Simulation summary

| Formula | Method | Remark | Activation energy for migration of the Cl–vacancy pair on Rh sites [eV] | Migration barrier of the Cl interstitial or interstitialcy [eV] |
|---|---|---|---|---|
| Cl diffusion in the fcc Rh matrix, away from grain boundaries | RPBE | the same calculation in r2SCAN missed its lab check | 2.13 | 1.23 |